Calculated properties

[HSE06 hybrid DFT] YAgSnTe3 (space group P2_1/m), (110) surface, 7.6 Å thick: EA = 3.74 eV
[HSE06 hybrid DFT] CdZnSeTe (space group I2_12_12_1), P_{Se} (site 2 of 2), site fraction 1/8: theoretical largest eigenvalue gap in the neighborhood of the Fermi level = 1.498 eV, theoretical HOMO-LUMO gap = 0.000 eV
[HISS] Nb2W2Mo (space group Fmm2), (110) surface, 5.2 Å thick: theoretical band gap = 0.00 eV
[r2SCAN+SOC] La2Pt3Al4Sn (space group P-4m2), neutral Va_{Al} (site 3 of 3), supercell size: 30 atoms: DOS near E_F (about ±0.4 eV) = 0.578 states/eV per atom
[r2SCAN meta-GGA] PbSn4S5 (space group I4), neutral Va_{S} (next to 1 Pb and 5 Sn), supercell size: 30 atoms: average outward relaxation of the first-neighbor shell around the defect = -0.167 Å
[DFT (PBEsol)] Y5Ru4Ga (space group P4/mmm), neutral Va_{Y} (14-fold site), supercell size: 40 atoms (remark: doubtful: a label or description may not fit the structure that was computed): DOS near E_F (about ±0.4 eV) = 0.754 states/eV per atom
[SOGGA] CaYAgS3 (space group C2/m), P_{S} (next to 4 Ag and 2 Y), site fraction 1/18: substitution energy E_sub = 1.46 eV
[PBEsol+U+D4] Na3NpO4 (space group Fmmm), F substituting for O (site 2 of 3), 1 in 16: net magnetic moment of the simulation cell (spin only) = 9 μB, maximum spin magnetic moment on a single atom = 2.122 μB